r2SCAN+rVV10 predicts that a film of Pm-3m LaPb$_3$(100) on I4/mmm Ba$_2$ZrO$_4$(001) (remark: this method failed a lab check: work of separation) has a work of separation of 0.71 J/m2.
r2SCAN+rVV10 with HSE06 band edges predicts that the R-3m GeSb$_2$Te$_4$(0001)/Fd-3m La$_2$Zr$_2$O$_7$(110) heterojunction has a valence band lineup (GeSb$_2$Te$_4$ measured from La$_2$Zr$_2$O$_7$) of 1.95 eV.
r2SCAN+rVV10 with HSE06 band edges gives the P4$_2$/mnm TiO$_2$(110)/P-4m2 InGaSb$_2$(100) [zincblende (110)] heterojunction a valence band lineup (TiO$_2$ measured from InGaSb$_2$) of -3.19 eV and a conduction band lineup (TiO$_2$ measured from InGaSb$_2$) of 0.08 eV.
DFT (r2SCAN) gives a crystalline W gate electrode on a-ZrO$_2$, with 4.5 interfacial O atoms per nm² (remark: a learned potential made the glass; this method failed its lab check) an EWF of 4.268 eV.
r2SCAN+rVV10 predicts that a film of P4/nmm HfSiS(001) on I4/mmm Rb$_2$HgO$_2$(001) (remark: this method failed a lab check: work of separation) has a work of separation of 0.29 J/m2.
r2SCAN+rVV10 with HSE06 band edges gives Cmcm VB(010)/P2$_1$2$_1$2$_1$ GeF$_2$(011) (remark: this method failed a lab check: a barrier's change between two metals on one substrate) an n-type barrier height of 2.19 eV and a p-type barrier height of 2.95 eV.
r2SCAN+rVV10 gives Re(0001) on GaN(11−20) (wurtzite structure) a vertical distance across the interface of 1.41 angstrom.
DFT (r2SCAN) gives a crystalline NbRu gate electrode on a-ZrO$_2$, with 2 interfacial O atoms per nm² (remark: a learned potential made the glass) a work function of the separated electrode of 4.493 eV and a work of separation W$_{sep}$ without relaxation of 3.575 J/m2.
r2SCAN with HSE06 band edges gives the ZrPt$_3$/Cd$_2$SeTe(001) metal-semiconductor junction (remark: this method failed its lab check) an n-type barrier height of 0.02 eV and a p-type barrier height of 1.07 eV.
r2SCAN+rVV10 gives a film of P6$_3$/mcm Ta$_5$N$_6$(10-10) on P4/nmm WO$_3$(001) (remark: this method failed a lab check: work of separation) a work of separation of 2.70 J/m2.
r2SCAN with HSE06 band edges predicts that a crystalline Ta$_3$ScN$_4$ gate electrode on a-ZrO$_2$, with 4.5 interfacial O atoms per nm² (remark: a learned potential made the glass; doubtful) has a p-type barrier height of 3.645 eV.
r2SCAN+rVV10 gives a film of P2$_1$/c La$_2$Si$_2$O$_7$(001) on P-6m2 WN(10-10) (remark: this method missed its lab check) a film's through-thickness static dielectric constant κ of 10.7.